Calculated properties

compound  symmetry  method  result
tetragonal intermetallic AgAu6Al  P4/mmm, No. 123  r2SCAN  CIE L* 83; CIE a* 7; CIELAB yellow-blue coordinate b* 9; C* 11
BiAlRuO6  P42nm  r2SCAN  maximum spin moment within an atomic sphere 1.15 μB; E(best non-AM order) − E(best AM order) -18 meV per magnetic atom
orthorhombic intermetallic Sr2Pt4Al5  Fmmm, No. 69  r2SCAN  average partial charge on strontium by Bader partitioning 1.42 e; average partial charge on platinum by Bader partitioning -2.97 e; average partial charge on aluminum by Bader partitioning 1.81 e
rhombohedral intermetallic BaCa2MgAu4  R-3m, No. 166  r2SCAN  CIE L* 81; CIE a* 3; CIELAB yellow-blue coordinate b* 8; C* 8
Pb4Eu3BiO14  R-3m  HSE06  calculated minimum direct band gap 2.57 eV
tetragonal intermetallic TiAgZn4  P4/mmm, No. 123  r2SCAN  net magnetic moment μ 0.00 μB/atom
Ta4W3Fe  Pmmm  r2SCAN  net magnetic moment μ 0.00 μB/atom
NaSrYCl6  P-31c  r²SCAN+rVV10  in-plane (ab) hole effective mass 6.5 m_0; m_h* along c 1.2 m_0
cubic intermetallic CoAl12  Im-3, No. 204  r2SCAN  interband ε_2 at 3 eV 19; interband ε_2 at 5 eV 3.5
rhombohedral ScH2Cl  R-3m, No. 166  r²SCAN+rVV10  electron DOS mass m_de 3.7 m_0; effective conduction band density of states (300 K) 1.8e+20 cm⁻³; gap to the next-higher conduction band 0.16 eV; hole effective mass m_h* 0.075 m_0; hole DOS mass m_dh 0.31 m_0; valence-band effective DOS at 300 K 4.4e+18 cm⁻³
Rb2U3PuO12  R-3m  r²SCAN+U  energy above the convex hull 72 meV atom⁻¹; mass density 6.17 g/cm3
Sc8CAs3Te4  R-3m  r2SCAN  reflectance dip wavelength 550 nm; reflectivity at the bottom of the spectral dip 32 %
Y6Ag2C  P21/c  r2SCAN  average Bader volume per Y atom 20.2 Å³; average Bader volume per Ag atom 42.6 Å³; average Bader volume per C atom 19.9 Å³
tetragonal intermetallic Cu2AuGa  P4/mmm, No. 123  r2SCAN  interband ε_2 at 3 eV 8.9; interband ε_2 at 5 eV 5.9
tetragonal calcium magnesium palladium silicide Ca2MgPd4Si3  P-4m2, No. 115  r2SCAN  reflectance at 450 nm 47 %; reflectance at 550 nm 66 %; reflectance at 633 nm 66 %; reflectance at 650 nm 66 %
orthorhombic intermetallic TiVCr  Cmcm, No. 63  r2SCAN  density of states at the Fermi level 1.07 per eV per atom